Computed values

| Compound | Case | Method | Remark | Log10 of the zero-point-corrected forward rate per second (at 125 °C) | Log10 of the zero-point-corrected forward rate per second (at 400 °C) | Log10 of the zero-point-corrected reverse rate per second (at 125 °C) | Log10 of the zero-point-corrected reverse rate per second (at 400 °C) |
|---|---|---|---|---|---|---|---|
| ordinary near-interfacial Si–Si bond in a SiO2-on-Si0.75Ge0.25(001) stack (Si0.75Ge0.25 strained to a∥ = a_Si) | 1.5 Å into the Si0.75Ge0.25 from interface 1, total charge +1, reaction: Si-H-Si → Si-Si + H on a nearby anion | HSE06 + transition-state theory with a kT/h prefactor | one path at one site in one model; not checked against measurements | -9.7 | -0.3 | -5.6 | 2.2 |